First-principles data

Compound	Symmetry	System	Functional	Remark	Result
ionizing electron–Mn(OH)(CO)₃ collision in the gas phase that yields the Mn(CO)₃ cation, a neutral OH fragment and 2 free electrons	-	-	PBE0-D3(BJ)//ωB97X-D3(BJ)	not checked against measurements	thermochemical threshold energy at 0 K 10.58 eV
rhombohedral MoS₂	-	La on the Mo site	HSE	-	distance from the La atom to its nearest neighbour, S (charge 0) 2.68 Å; displacement of the La atom from the lattice site (charge 0) 0.29 Å; distance from the La atom to its nearest neighbour, S (charge -1) 2.69 Å; displacement of the La atom from the lattice site (charge -1) 0.01 Å; distance from the La atom to its nearest neighbour, S (charge -2) 2.69 Å; displacement of the La atom from the lattice site (charge -2) 0.03 Å
wurtzite Al0.75Sc0.25N with La on 8.33% of the cation sites	-	stress-free, one quasi-random Al32Sc12La4N48 cell	LDA	the same calculation in r2SCAN+rVV10 missed its lab check	electromechanical coupling kt² 17.5 %
neutral Si–O bond hydrolysis in Si(OH)₃–OSiH₃ (SiO₂ cluster model) in water	-	pure water, 4 explicit water molecules added, via the associative pathway	PBE0-D3(BJ)/SMD//B3LYP-D4	this method missed its lab check; in ωB97M-V/SMD it lies below a neighboring minimum, so is no barrier from that side	Gibbs energy of the second transition state relative to the separated reactants (H transfer, 25 °C) 76.4 kJ/mol; Gibbs energy of the third transition state relative to the separated reactants (Si-O breaks, 25 °C) 74.4 kJ/mol
MoO2(acac)2 adsorbed on Mo(111)	-	acac: acetylacetonate	rev-vdW-DF2	some starts fell apart, so it may be short-lived	shortest bond from adsorbate Mo to surface Mo 2.72 Å; shortest bond from adsorbate C to surface Mo 2.31 Å; shortest bond from adsorbate H to surface Mo 2.09 Å; shortest bond from adsorbate O to surface Mo 1.85 Å; longest C-H bond length within the adsorbate 1.16 Å; longest C-C bond length within the adsorbate 1.51 Å
amorphous In-Ga-Zn oxide (In:Ga:Zn = 2:3:1)	-	O atom (bonded to 4 In; 2.33 Å from the defect) at an O vacancy holding two H (charge 0; as two H on metals; the missing O was bonded to 2 In, 1 Ga and 1 Zn; nearest metals In at 1.8 Å, Ga at 2.1 Å, Zn at 2.4 Å, In at 2.4 Å and In at 3.4 Å)	r²SCAN	such values missed their lab check; a learned potential made the glass	quadrupole coupling C_Q of ¹⁷O 3.97 MHz; field-gradient asymmetry η 0.05
amorphous organosilicate dielectric (SiCOH) containing one -CH3 group per silicon atom (simulated as Si₂₂C₂₂O₃₃H₆₆)	-	one HF molecule, at the bottleneck of one simulation cell, centered 1.89 Å from the nearest atom of the unperturbed glass, shortest guest–host contact H···H 2.02 Å	transition-state theory on r²SCAN+rVV10	not checked against measurements; the glass is a bond-switching model; may hold only below about 10^3 Pa; a lower path may be missing; the top is approximate, as no saddle converged; uncertain by an order of magnitude or more; a real film may be far more permeable	log10 of the permeability in mol/(m s Pa) (that cell's, dilute gas, 25 °C) -10.9
low-density amorphous InGaZnO₄ (5.53 g/cm³)	-	Zn atom (bonded to 3 O; to 4 O without the defect; 3.27 Å from the defect) at an O vacancy (charge +2; the missing O was bonded to 2 In and 2 Zn; nearest metals In at 2.0 Å, Zn at 2.5 Å, In at 2.6 Å, Zn at 3.1 Å and Zn at 3.3 Å)	HSE06 on r²SCAN geometries	such values missed their lab check; a learned potential made the glass; includes a lasting rearrangement of the glass	quadrupole coupling C_Q of ⁶⁷Zn 42.3 MHz
F⁻ + RuF⁺ ion-pair channel of gas-phase RuF₂ under electron impact	-	-	PBE0-D3(BJ)//ωB97X-D3(BJ)	not checked against measurements	thermochemical threshold energy at 0 K 10.14 eV
homogeneous gas-phase protolytic reaction between Co(CH₂CHCH₂)(CO)₃ and CH₃OH producing Co(CH₃O)(CO)₃ and CH₃CHCH₂	-	-	ωB97X-D3(BJ)	-	Co-C distance (reacting bond in the first reactant) 1.99 Å; Co-C Mayer bond order (reacting bond in the first reactant) 1.93; Hirshfeld charge on the Co in the first reactant -0.02 e; H-O distance (reacting bond in the second reactant) 0.96 Å; H-O Mayer bond order (reacting bond in the second reactant) 0.98
MoP	P-6m2	free-standing 0.49 nm thick (11-20) film, 3 atomic layers	r²SCAN	-	density of states at the Fermi level 0.328 states/(eV atom)
Ta(CO)₃* → Ta(CO)₂* + CO* on Al-terminated Al₃Ta(110)	-	-	r²SCAN+rVV10//rev-vdW-DF2	this method puts whole depositions too far uphill	reaction energy (each species adsorbed separately) 1.07 eV